DFT results

[ωB97X-D3(BJ)] gaseous Fe(OAc)2⁻, quartet, rearranged, anion of: bis(acetato)iron: d_min(Fe–O) = 1.895 angstrom